Computed values

| formula | symmetry | case | theory | WF [eV] |
|---|---|---|---|---|
| cubic Ca₁₂IrPb₄ | Im3̄m | (211) facet | DFT (r2SCAN) | 2.90 |